Relaxed structures from a DFT study of F substituting for O at the (100) twin boundary in monoclinic HfO2

They can include metastable forms and reference structures, such as a clean host or a free molecule. Learned potentials proposed many of the starting structures, and made any amorphous part.

A periodic cell (FHf96O191, charge +1), relaxed in r2SCAN:
288
Lattice="10.3634 5.2949 0 0 10.5898 0 0 0 30.2967" pbc="T T T"
O 1.318 1.302 0.273
O 1.286 3.949 0.273
O 6.468 3.949 0.273
O 1.317 6.597 0.273
O 6.499 6.597 0.273
O 1.286 9.244 0.273
O 6.468 9.244 0.273
O 6.499 11.892 0.273
Hf 2.811 2.653 1.127
Hf 4.975 5.301 1.128
Hf 10.158 5.301 1.129
Hf 2.812 7.948 1.126
Hf 7.993 7.947 1.127
Hf 4.976 10.596 1.127
Hf 10.157 10.595 1.126
Hf 7.993 13.243 1.127
O 3.475 4.37 2.189
O 4.314 7.018 2.188
O 9.496 7.019 2.188
O 3.475 9.666 2.187
O 8.655 9.666 2.187
O 4.312 12.313 2.19
O 9.495 12.313 2.185
O 8.656 14.961 2.187
O 1.736 2.61 2.881
O 0.872 5.256 2.878
O 6.054 5.257 2.879
O 1.737 7.905 2.879
O 6.918 7.905 2.881
O 0.872 10.552 2.882
O 6.052 10.553 2.88
O 6.917 13.2 2.88
Hf 0.227 1.716 3.917
Hf 2.382 4.362 3.917
Hf 7.564 4.363 3.916
Hf 0.227 7.009 3.911
Hf 5.408 7.01 3.916
Hf 2.386 9.659 3.916
Hf 7.563 9.658 3.915
Hf 5.407 12.306 3.916
O 3.937 3.001 4.803
O 3.854 5.646 4.795
O 9.036 5.65 4.793
O 3.939 8.298 4.791
O 9.121 8.298 4.794
O 3.855 10.946 4.804
O 9.035 10.943 4.794
O 9.121 13.591 4.788
O 1.271 3.14 5.323
O 1.341 5.788 5.313
O 6.524 5.789 5.316
O 1.271 8.436 5.314
O 6.45 8.438 5.319
O 1.343 11.085 5.319
O 6.522 11.084 5.316
O 6.452 13.731 5.317
Hf 2.819 1.78 6.179
Hf 4.979 4.426 6.174
Hf 2.816 7.073 6.162
Hf 7.998 7.079 6.167
Hf 4.977 9.724 6.177
Hf 10.158 9.722 6.174
Hf 8.002 12.363 6.164
Hf 10.163 15.018 6.161
O 3.479 3.527 7.242
O 4.332 6.188 7.216
O 9.51 6.184 7.22
O 3.466 8.825 7.22
O 8.648 8.831 7.224
O 4.321 11.476 7.242
O 9.51 11.474 7.225
O 8.655 14.119 7.211
O 0.873 4.406 7.933
O 6.057 4.42 7.934
O 1.743 7.052 7.922
O 6.929 7.067 7.928
O 0.863 9.707 7.927
O 6.049 9.715 7.938
O 6.922 12.354 7.921
O 1.753 1.762 7.95
Hf 0.215 0.875 8.948
Hf 5.405 6.19 8.942
Hf 2.38 8.802 8.944
Hf 7.589 14.107 8.933
Hf 2.384 3.526 8.966
Hf 0.227 6.165 8.961
Hf 7.571 8.823 8.962
Hf 5.412 11.469 8.967
O 3.863 4.816 9.825
O 9.031 4.811 9.838
O 3.938 7.46 9.838
O 9.131 7.462 9.844
O 3.84 10.103 9.835
O 9.042 10.1 9.849
O 9.122 12.747 9.837
O 3.942 2.171 9.951
O 6.474 12.903 10.34
O 1.288 2.297 10.386
O 1.349 4.945 10.361
O 6.517 4.951 10.364
O 1.264 7.595 10.353
O 6.451 7.604 10.356
O 1.336 10.233 10.353
O 6.521 10.255 10.36
Hf 5.073 3.652 11.158
Hf 2.809 6.244 11.225
Hf 8.007 6.25 11.232
Hf 4.977 8.888 11.222
Hf 10.167 8.883 11.236
Hf 2.764 11.465 11.191
Hf 8.003 11.524 11.229
Hf 10.146 14.168 11.223
F 3.476 2.722 12.331
O 4.289 5.296 12.273
O 9.503 5.336 12.271
O 3.478 7.985 12.276
O 8.664 7.977 12.287
O 9.504 10.623 12.283
O 4.304 10.668 12.269
O 8.646 13.279 12.276
O 6.03 3.555 12.949
O 0.9 8.897 12.946
O 1.732 0.978 12.966
O 0.937 3.596 12.966
O 1.704 6.247 12.955
O 6.882 6.224 12.951
O 6.065 8.886 12.955
O 6.901 11.521 12.959
Hf 0.215 5.301 14.027
Hf 5.383 5.292 14.019
Hf 2.383 7.943 14.019
Hf 7.558 7.942 14.024
Hf 0.214 10.586 14.014
Hf 5.393 10.592 14.017
Hf 7.56 13.231 14.02
Hf 2.316 2.645 14.149
O 3.844 3.995 14.872
O 3.904 6.643 14.876
O 9.081 6.645 14.882
O 3.877 9.294 14.88
O 9.051 9.294 14.882
O 9.08 11.944 14.877
O 3.888 11.95 14.874
O 9.054 14.591 14.871
O 1.299 1.351 15.438
O 1.258 3.987 15.448
O 6.45 3.996 15.401
O 1.312 6.64 15.416
O 6.491 6.642 15.412
O 1.28 9.292 15.41
O 6.462 9.29 15.415
O 6.485 11.938 15.413
Hf 4.97 2.644 16.294
Hf 2.805 5.304 16.303
Hf 7.981 5.289 16.285
Hf 4.975 7.94 16.288
Hf 10.113 7.941 16.317
Hf 2.81 10.571 16.301
Hf 7.978 10.592 16.29
Hf 10.15 13.236 16.29
O 3.455 3.569 17.329
O 4.31 6.22 17.334
O 9.476 6.22 17.344
O 3.462 8.863 17.336
O 8.628 8.873 17.342
O 4.312 11.513 17.33
O 9.491 11.513 17.331
O 8.638 14.159 17.327
O 0.859 2.687 18.032
O 1.723 5.337 18.03
O 6.897 5.33 18.02
O 0.867 7.982 18.024
O 6.049 7.981 18.027
O 1.717 10.625 18.025
O 6.899 10.633 18.027
O 6.047 13.278 18.024
Hf 0.214 0.934 19.087
Hf 2.371 3.582 19.084
Hf 0.212 6.232 19.081
Hf 5.399 6.23 19.083
Hf 2.371 8.875 19.086
Hf 7.548 8.881 19.092
Hf 5.395 11.526 19.084
Hf 7.555 14.174 19.08
O 3.847 2.298 19.939
O 3.923 4.944 19.938
O 9.104 4.944 19.939
O 3.847 7.592 19.94
O 9.027 7.594 19.942
O 3.921 10.239 19.939
O 9.102 10.241 19.94
O 9.029 12.889 19.939
O 1.335 2.157 20.463
O 1.252 4.805 20.461
O 6.436 4.807 20.46
O 1.335 7.453 20.461
O 6.515 7.454 20.463
O 1.253 10.1 20.462
O 6.432 10.103 20.465
O 6.517 12.75 20.459
Hf 4.964 3.52 21.337
Hf 2.808 6.166 21.336
Hf 7.99 6.167 21.338
Hf 4.96 8.813 21.34
Hf 10.144 8.815 21.338
Hf 2.808 11.462 21.338
Hf 7.99 11.464 21.338
Hf 10.145 14.109 21.339
O 3.45 4.41 22.369
O 8.632 4.411 22.371
O 4.321 7.058 22.371
O 9.505 7.058 22.371
O 3.449 9.706 22.371
O 8.631 9.706 22.37
O 4.324 12.353 22.369
O 9.504 12.354 22.37
O 1.73 0.886 23.078
O 0.862 3.534 23.078
O 6.044 3.534 23.076
O 1.729 6.18 23.076
O 6.911 6.181 23.078
O 0.863 8.829 23.078
O 6.043 8.829 23.078
O 6.911 11.476 23.078
Hf 0.219 1.779 24.122
Hf 2.374 4.426 24.122
Hf 7.556 4.426 24.122
Hf 0.219 7.073 24.122
Hf 5.4 7.074 24.122
Hf 2.374 9.721 24.123
Hf 7.556 9.721 24.122
Hf 5.4 12.369 24.121
O 3.85 3.14 24.985
O 3.927 5.787 24.985
O 9.108 5.787 24.985
O 3.849 8.435 24.986
O 9.031 8.435 24.986
O 3.927 11.082 24.985
O 9.109 11.082 24.985
O 9.031 13.73 24.985
O 1.338 3.001 25.507
O 1.258 5.648 25.507
O 6.439 5.649 25.508
O 1.337 8.295 25.507
O 6.519 8.295 25.507
O 1.258 10.943 25.508
O 6.439 10.943 25.508
O 6.519 13.59 25.507
Hf 2.811 1.715 26.375
Hf 4.968 4.362 26.376
Hf 2.811 7.01 26.375
Hf 7.993 7.01 26.375
Hf 4.968 9.657 26.376
Hf 10.149 9.657 26.376
Hf 7.993 12.305 26.375
Hf 10.149 14.952 26.376
O 4.319 2.611 27.422
O 3.461 5.258 27.421
O 8.642 5.258 27.422
O 4.32 7.905 27.422
O 9.502 7.905 27.422
O 3.461 10.553 27.422
O 8.642 10.553 27.421
O 9.501 13.2 27.422
O 1.722 1.724 28.114
O 0.878 4.372 28.114
O 6.059 4.372 28.113
O 1.722 7.019 28.114
O 6.904 7.02 28.114
O 0.878 9.667 28.114
O 6.059 9.667 28.114
O 6.904 12.314 28.113
Hf 0.219 2.653 29.164
Hf 2.382 5.301 29.164
Hf 7.564 5.301 29.164
Hf 0.219 7.948 29.164
Hf 5.401 7.948 29.164
Hf 2.382 10.596 29.164
Hf 7.564 10.595 29.164
Hf 5.401 13.244 29.163
O 3.876 3.95 30.029
O 3.908 6.597 30.029
O 9.09 6.597 30.03
O 3.877 9.245 30.029
O 9.058 9.244 30.028
O 3.908 11.893 30.03
O 9.09 11.892 30.028
O 9.058 14.54 30.029

A periodic cell (FHf96O191, charge +1), relaxed in r2SCAN:
288
Lattice="10.3634 5.2949 0 0 10.5898 0 0 0 30.2967" pbc="T T T"
O 1.322 1.32 0.316
O 1.29 3.967 0.316
O 6.472 3.968 0.316
O 1.322 6.615 0.316
O 6.504 6.615 0.316
O 1.291 9.263 0.316
O 6.472 9.263 0.316
O 6.504 11.91 0.316
Hf 2.816 2.671 1.176
Hf 4.979 5.319 1.176
Hf 10.161 5.319 1.176
Hf 2.816 7.966 1.176
Hf 7.998 7.966 1.176
Hf 4.979 10.614 1.177
Hf 10.161 10.614 1.177
Hf 7.997 13.261 1.176
O 3.477 4.391 2.231
O 4.319 7.038 2.23
O 9.501 7.038 2.23
O 3.477 9.685 2.23
O 8.658 9.686 2.23
O 4.319 12.333 2.231
O 9.501 12.333 2.231
O 8.658 14.98 2.231
O 1.738 2.63 2.923
O 0.876 5.277 2.923
O 6.058 5.277 2.922
O 1.738 7.925 2.923
O 6.92 7.925 2.922
O 0.876 10.572 2.923
O 6.058 10.572 2.923
O 6.919 13.22 2.923
Hf 0.23 1.736 3.964
Hf 2.385 4.383 3.964
Hf 7.567 4.382 3.964
Hf 0.229 7.03 3.964
Hf 5.412 7.03 3.963
Hf 2.385 9.678 3.964
Hf 7.567 9.678 3.964
Hf 5.411 12.325 3.964
O 3.939 3.022 4.838
O 3.858 5.669 4.837
O 9.04 5.669 4.837
O 3.939 8.317 4.836
O 9.121 8.316 4.835
O 3.857 10.964 4.837
O 9.039 10.964 4.836
O 9.121 13.612 4.837
O 1.27 3.162 5.36
O 1.346 5.809 5.359
O 6.527 5.808 5.358
O 1.27 8.457 5.359
O 6.451 8.456 5.358
O 1.345 11.104 5.359
O 6.527 11.104 5.359
O 6.452 13.751 5.359
Hf 2.82 1.801 6.219
Hf 4.977 4.447 6.218
Hf 2.822 7.095 6.216
Hf 8.003 7.094 6.216
Hf 4.976 9.743 6.215
Hf 10.159 9.743 6.218
Hf 8.003 12.39 6.218
Hf 10.159 15.038 6.218
O 3.469 3.554 7.269
O 4.329 6.2 7.268
O 9.513 6.203 7.267
O 3.467 8.85 7.266
O 8.647 8.85 7.263
O 4.33 11.498 7.267
O 9.515 11.499 7.264
O 8.649 14.146 7.266
O 1.746 1.787 7.975
O 0.873 4.434 7.973
O 6.054 4.432 7.973
O 1.746 7.084 7.971
O 6.924 7.08 7.969
O 0.87 9.73 7.974
O 6.05 9.728 7.971
O 6.93 12.375 7.974
Hf 0.232 0.897 9.003
Hf 2.386 3.543 9.004
Hf 0.236 6.195 8.999
Hf 5.413 6.185 9.002
Hf 2.384 8.839 9
Hf 7.563 8.835 8.995
Hf 5.414 11.486 9
Hf 7.571 14.134 9.003
O 3.941 2.178 9.89
O 3.858 4.828 9.886
O 9.043 4.831 9.887
O 3.941 7.476 9.882
O 9.12 7.479 9.877
O 3.86 10.122 9.884
O 9.036 10.127 9.871
O 9.129 12.777 9.878
O 1.27 2.325 10.407
O 1.344 4.973 10.401
O 6.528 4.967 10.405
O 1.277 7.62 10.405
O 6.454 7.611 10.4
O 1.35 10.269 10.405
O 6.526 10.262 10.4
O 6.455 12.913 10.402
Hf 4.975 8.89 11.237
Hf 10.145 8.908 11.236
Hf 8.007 11.554 11.243
Hf 4.982 3.608 11.26
Hf 8.007 6.249 11.263
Hf 2.819 6.255 11.265
Hf 2.823 11.548 11.263
Hf 10.165 14.199 11.264
O 3.478 2.707 12.326
O 4.32 5.35 12.326
O 9.512 5.351 12.326
O 3.494 7.995 12.328
O 8.675 7.99 12.321
O 4.319 10.631 12.332
O 9.5 10.655 12.309
O 8.662 13.299 12.32
O 1.723 0.979 13.01
O 0.876 3.629 12.988
O 6.067 3.592 13.01
O 6.919 6.231 13.012
O 1.725 6.253 13.01
O 0.908 8.904 13.006
O 6.11 8.877 12.98
O 6.927 11.534 12.991
Hf 2.32 2.732 14.003
Hf 5.482 10.524 14.003
Hf 0.201 5.343 14.058
Hf 5.408 5.307 14.056
Hf 7.606 7.931 14.065
Hf 2.398 7.962 14.058
Hf 0.235 10.604 14.057
Hf 7.57 13.255 14.05
F 3.937 11.968 14.812
O 3.882 3.978 14.93
O 3.916 6.664 14.927
O 9.13 6.665 14.933
O 9.074 9.312 14.925
O 3.891 9.352 14.946
O 9.072 11.958 14.934
O 9.067 14.605 14.928
O 1.281 4.039 15.45
O 6.499 9.279 15.447
O 6.448 11.947 15.432
O 1.403 1.392 15.468
O 6.484 4.017 15.472
O 1.315 6.676 15.461
O 6.515 6.654 15.467
O 1.283 9.311 15.472
Hf 2.811 5.313 16.329
Hf 8.009 5.313 16.339
Hf 4.988 7.952 16.333
Hf 10.178 7.966 16.342
Hf 7.992 10.6 16.328
Hf 10.154 13.25 16.337
Hf 5.033 2.721 16.385
Hf 2.765 10.55 16.402
O 4.316 11.558 17.29
O 3.484 3.607 17.389
O 4.328 6.234 17.376
O 9.519 6.241 17.382
O 3.462 8.862 17.4
O 8.664 8.892 17.381
O 9.489 11.534 17.383
O 8.653 14.183 17.39
O 0.891 2.7 18.075
O 1.729 5.354 18.065
O 6.925 5.358 18.077
O 0.872 7.998 18.078
O 6.06 8.002 18.069
O 1.72 10.624 18.097
O 6.892 10.649 18.053
O 6.058 13.32 18.082
Hf 0.214 0.963 19.146
Hf 2.386 3.608 19.13
Hf 0.222 6.247 19.124
Hf 5.41 6.247 19.125
Hf 7.566 8.899 19.125
Hf 5.394 11.537 19.117
Hf 7.587 14.204 19.145
Hf 2.374 8.871 19.16
O 3.859 2.309 19.97
O 3.937 4.961 19.986
O 9.112 4.967 19.991
O 3.86 7.604 19.992
O 9.041 7.613 19.983
O 3.928 10.258 19.968
O 9.108 10.261 19.982
O 9.042 12.909 19.994
O 1.347 2.178 20.511
O 1.261 4.824 20.504
O 6.448 4.823 20.512
O 1.346 7.465 20.514
O 6.53 7.474 20.504
O 1.259 10.116 20.519
O 6.437 10.123 20.493
O 6.522 12.755 20.486
Hf 4.974 3.533 21.382
Hf 2.821 6.178 21.391
Hf 7.995 6.189 21.394
Hf 4.977 8.829 21.387
Hf 10.155 8.835 21.388
Hf 2.816 11.478 21.385
Hf 7.997 11.479 21.385
Hf 10.154 14.125 21.399
O 3.458 4.422 22.414
O 8.639 4.429 22.418
O 4.335 7.073 22.418
O 9.516 7.076 22.414
O 3.457 9.72 22.408
O 8.636 9.722 22.412
O 4.334 12.368 22.409
O 9.512 12.368 22.42
O 1.739 0.903 23.122
O 6.057 3.547 23.116
O 0.871 3.552 23.123
O 1.738 6.195 23.124
O 6.919 6.199 23.126
O 0.874 8.842 23.127
O 6.055 8.844 23.12
O 6.915 11.49 23.118
Hf 0.227 1.795 24.171
Hf 2.384 4.441 24.172
Hf 7.564 4.441 24.174
Hf 0.228 7.087 24.175
Hf 5.407 7.091 24.174
Hf 2.386 9.738 24.171
Hf 7.565 9.738 24.171
Hf 5.408 12.385 24.169
O 3.859 3.156 25.028
O 3.933 5.803 25.03
O 9.116 5.803 25.028
O 3.859 8.452 25.028
O 9.04 8.451 25.028
O 3.934 11.099 25.027
O 9.115 11.098 25.029
O 9.04 13.746 25.03
O 1.265 10.959 25.55
O 6.446 10.961 25.549
O 6.527 13.607 25.549
O 1.347 3.017 25.551
O 1.264 5.664 25.553
O 6.445 5.665 25.552
O 1.347 8.312 25.553
O 6.529 8.313 25.551
Hf 2.819 1.731 26.425
Hf 4.974 4.378 26.426
Hf 2.818 7.026 26.426
Hf 8.001 7.026 26.425
Hf 4.975 9.674 26.425
Hf 10.155 9.673 26.426
Hf 8 12.321 26.425
Hf 10.157 14.968 26.425
O 4.327 2.627 27.465
O 3.466 5.274 27.466
O 8.648 5.274 27.465
O 4.328 7.922 27.465
O 9.509 7.921 27.465
O 3.466 10.569 27.465
O 8.647 10.569 27.465
O 9.509 13.216 27.466
O 1.726 1.74 28.157
O 0.885 4.388 28.157
O 6.067 4.388 28.157
O 1.726 7.035 28.158
O 6.908 7.036 28.157
O 0.886 9.683 28.157
O 6.067 9.683 28.157
O 6.908 12.33 28.157
Hf 0.225 2.671 29.213
Hf 2.388 5.318 29.214
Hf 7.57 5.318 29.213
Hf 0.224 7.966 29.214
Hf 5.406 7.966 29.213
Hf 2.388 10.613 29.213
Hf 7.57 10.613 29.214
Hf 5.406 13.26 29.214
O 3.881 3.967 30.072
O 3.913 6.614 30.072
O 9.095 6.614 30.072
O 3.881 9.262 30.072
O 9.063 9.262 30.072
O 3.913 11.909 30.072
O 9.094 11.909 30.072
O 9.063 14.557 30.072

A periodic cell (FHf96O191, charge +1), relaxed in r2SCAN:
288
Lattice="10.3634 5.2949 0 0 10.5898 0 0 0 30.2967" pbc="T T T"
O 1.31 1.306 0.275
O 1.279 3.954 0.276
O 6.46 3.954 0.275
O 1.31 6.601 0.275
O 6.492 6.601 0.275
O 1.278 9.249 0.275
O 6.46 9.249 0.275
O 6.492 11.896 0.275
Hf 2.803 2.658 1.133
Hf 4.966 5.305 1.132
Hf 10.148 5.305 1.131
Hf 2.803 7.953 1.132
Hf 7.985 7.953 1.132
Hf 4.966 10.6 1.132
Hf 10.148 10.6 1.133
Hf 7.985 13.247 1.132
O 3.464 4.376 2.191
O 4.304 7.024 2.189
O 9.486 7.024 2.189
O 3.463 9.671 2.189
O 8.645 9.671 2.19
O 4.304 12.319 2.19
O 9.486 12.318 2.191
O 8.646 14.965 2.189
O 1.725 2.615 2.884
O 0.861 5.262 2.884
O 6.044 5.263 2.881
O 1.723 7.91 2.882
O 6.906 7.91 2.882
O 0.861 10.558 2.882
O 6.042 10.558 2.883
O 6.906 13.205 2.882
Hf 0.215 1.721 3.921
Hf 2.371 4.368 3.922
Hf 7.552 4.367 3.92
Hf 0.214 7.014 3.922
Hf 5.396 7.016 3.92
Hf 2.368 9.663 3.919
Hf 7.551 9.663 3.92
Hf 5.396 12.312 3.921
O 3.924 3.008 4.8
O 3.843 5.655 4.797
O 9.023 5.653 4.795
O 3.923 8.303 4.794
O 9.106 8.3 4.796
O 9.022 10.948 4.799
O 3.838 10.952 4.795
O 9.105 13.596 4.798
O 1.253 3.147 5.321
O 1.33 5.793 5.321
O 6.51 5.793 5.318
O 1.254 8.441 5.318
O 6.434 8.443 5.317
O 1.327 11.088 5.32
O 6.509 11.09 5.319
O 6.437 13.737 5.319
Hf 2.803 1.786 6.175
Hf 4.962 4.433 6.178
Hf 2.807 7.081 6.173
Hf 7.985 7.079 6.17
Hf 4.954 9.732 6.167
Hf 10.141 9.727 6.176
Hf 7.984 12.375 6.178
Hf 10.141 15.02 6.174
O 3.449 3.541 7.229
O 4.31 6.184 7.23
O 9.491 6.184 7.226
O 3.451 8.835 7.225
O 8.625 8.836 7.221
O 4.31 11.486 7.228
O 9.498 11.485 7.226
O 8.633 14.128 7.229
O 1.73 1.77 7.937
O 0.848 4.416 7.941
O 6.035 4.415 7.936
O 1.732 7.068 7.931
O 6.895 7.068 7.922
O 0.856 9.711 7.933
O 6.02 9.719 7.927
O 6.91 12.358 7.936
Hf 7.517 8.819 8.937
Hf 0.216 0.869 8.953
Hf 2.371 3.527 8.96
Hf 0.223 6.189 8.953
Hf 5.391 6.171 8.966
Hf 2.378 8.824 8.965
Hf 5.39 11.474 8.967
Hf 7.552 14.113 8.964
O 3.834 4.814 9.848
O 9.025 4.813 9.846
O 3.924 7.462 9.845
O 9.091 7.467 9.816
O 3.843 10.11 9.849
O 9.006 10.105 9.819
O 9.109 12.75 9.847
O 3.916 2.167 9.86
O 1.233 2.312 10.365
O 1.314 4.948 10.371
O 6.511 4.951 10.366
O 1.262 7.601 10.363
O 6.437 7.6 10.362
O 1.333 10.253 10.365
O 6.508 10.251 10.361
O 6.437 12.895 10.369
Hf 10.084 8.888 11.103
Hf 4.964 3.597 11.227
Hf 2.802 6.236 11.229
Hf 7.991 6.231 11.223
Hf 4.961 8.885 11.224
Hf 2.797 11.537 11.231
Hf 7.986 11.535 11.23
Hf 10.15 14.179 11.227
O 3.435 2.715 12.292
O 4.316 5.343 12.28
O 9.486 5.322 12.286
O 3.464 7.975 12.286
O 8.699 7.973 12.28
O 4.293 10.634 12.295
O 9.507 10.592 12.274
O 8.661 13.263 12.289
F 0.894 3.565 12.901
O 1.684 0.987 12.968
O 6.064 3.584 12.963
O 1.705 6.192 12.975
O 6.905 6.239 12.959
O 0.895 8.88 12.964
O 6.081 8.883 12.952
O 6.901 11.527 12.967
Hf 5.404 5.302 14.018
Hf 2.389 7.94 14.026
Hf 7.576 7.941 14.015
Hf 0.216 10.584 14.024
Hf 5.415 10.574 14.017
Hf 7.558 13.249 14.021
Hf 2.48 2.592 14.085
Hf 0.164 5.374 14.058
O 3.908 3.992 14.893
O 3.902 6.639 14.883
O 9.099 6.653 14.881
O 3.883 9.29 14.889
O 9.081 9.302 14.871
O 3.915 11.942 14.888
O 9.095 11.952 14.878
O 9.06 14.591 14.889
O 1.295 3.99 15.3
O 1.335 1.344 15.44
O 6.478 4.001 15.422
O 6.502 6.649 15.413
O 1.306 6.651 15.428
O 1.29 9.292 15.423
O 6.48 9.287 15.413
O 6.504 11.941 15.421
Hf 5.004 2.653 16.316
Hf 2.814 5.29 16.284
Hf 7.99 5.299 16.294
Hf 4.978 7.936 16.292
Hf 10.161 7.937 16.289
Hf 2.813 10.572 16.316
Hf 7.983 10.585 16.306
Hf 10.159 13.256 16.31
O 3.458 3.565 17.324
O 4.313 6.214 17.332
O 9.501 6.227 17.334
O 3.469 8.859 17.346
O 8.651 8.867 17.33
O 4.329 11.513 17.337
O 9.495 11.523 17.332
O 8.651 14.173 17.347
O 0.879 2.689 18.018
O 1.714 5.325 18.005
O 6.91 5.339 18.029
O 0.875 7.987 18.035
O 6.057 7.982 18.025
O 1.73 10.626 18.037
O 6.91 10.63 18.03
O 6.06 13.284 18.041
Hf 0.221 0.94 19.086
Hf 2.381 3.584 19.081
Hf 0.221 6.231 19.082
Hf 5.403 6.232 19.084
Hf 2.382 8.876 19.098
Hf 7.562 8.877 19.086
Hf 5.402 11.525 19.096
Hf 7.568 14.182 19.096
O 3.855 2.298 19.939
O 3.926 4.945 19.936
O 9.111 4.95 19.944
O 3.856 7.592 19.945
O 9.038 7.596 19.94
O 3.929 10.241 19.945
O 9.11 10.243 19.939
O 9.039 12.89 19.943
O 1.342 2.162 20.458
O 1.26 4.809 20.454
O 6.439 4.81 20.466
O 1.343 7.452 20.464
O 6.525 7.456 20.462
O 1.258 10.103 20.468
O 6.441 10.101 20.462
O 6.525 12.75 20.468
Hf 4.968 3.521 21.341
Hf 2.814 6.167 21.343
Hf 7.995 6.171 21.344
Hf 4.97 8.815 21.345
Hf 10.151 8.818 21.34
Hf 2.812 11.464 21.343
Hf 7.997 11.463 21.343
Hf 10.151 14.111 21.345
O 3.453 4.412 22.371
O 8.635 4.413 22.372
O 4.328 7.059 22.374
O 9.51 7.062 22.371
O 3.454 9.707 22.373
O 8.636 9.708 22.372
O 4.327 12.355 22.372
O 9.509 12.355 22.374
O 1.731 0.888 23.079
O 0.868 3.535 23.077
O 6.048 3.536 23.079
O 1.731 6.182 23.078
O 6.914 6.184 23.08
O 0.867 8.829 23.081
O 6.05 8.829 23.08
O 6.913 11.477 23.079
Hf 0.22 1.782 24.127
Hf 2.377 4.428 24.126
Hf 7.558 4.428 24.127
Hf 0.221 7.075 24.128
Hf 5.402 7.075 24.128
Hf 2.377 9.723 24.127
Hf 7.559 9.724 24.127
Hf 5.402 12.371 24.126
O 3.851 3.142 24.986
O 3.927 5.79 24.988
O 9.109 5.79 24.987
O 3.851 8.437 24.987
O 9.033 8.437 24.986
O 3.927 11.085 24.987
O 9.109 11.085 24.988
O 9.033 13.732 24.987
O 1.338 3.004 25.509
O 1.258 5.65 25.509
O 6.439 5.65 25.509
O 1.339 8.298 25.51
O 6.52 8.299 25.51
O 1.257 10.946 25.509
O 6.439 10.945 25.509
O 6.52 13.593 25.509
Hf 2.81 1.718 26.381
Hf 4.965 4.365 26.38
Hf 2.81 7.012 26.381
Hf 7.992 7.013 26.381
Hf 4.966 9.66 26.381
Hf 10.148 9.66 26.381
Hf 7.992 12.307 26.381
Hf 10.148 14.955 26.38
O 4.317 2.614 27.424
O 3.457 5.261 27.424
O 8.639 5.261 27.424
O 4.317 7.909 27.424
O 9.499 7.909 27.424
O 3.457 10.556 27.424
O 8.639 10.556 27.424
O 9.499 13.203 27.424
O 1.717 1.728 28.115
O 0.875 4.375 28.116
O 6.056 4.375 28.116
O 1.717 7.022 28.116
O 6.899 7.022 28.115
O 0.875 9.67 28.116
O 6.057 9.67 28.116
O 6.899 12.317 28.116
Hf 0.214 2.657 29.169
Hf 2.377 5.305 29.169
Hf 7.558 5.305 29.168
Hf 0.214 7.952 29.169
Hf 5.395 7.952 29.169
Hf 2.377 10.6 29.169
Hf 7.559 10.6 29.169
Hf 5.395 13.247 29.169
O 3.87 3.953 30.032
O 3.901 6.601 30.031
O 9.083 6.601 30.031
O 3.87 9.248 30.031
O 9.052 9.248 30.032
O 3.901 11.896 30.031
O 9.083 11.896 30.032
O 9.051 14.543 30.031
